First-principles data

crystal	system	method	remark	largest deviation of O from its ideal lattice site [Å]
perovskite SrZrO3 with 2 substitutional Sc_Zr and 1 V_O in 8 formula units	lowest arrangement found, stress-free, space group Pm	r2SCAN+rVV10	not checked against measurements	0.48